When NaB6C6N12H30I [R-3] is calculated with r²SCAN+rVV10, the mh* (ab plane) is 36 m0 and the m*h,∥c is 24 m0.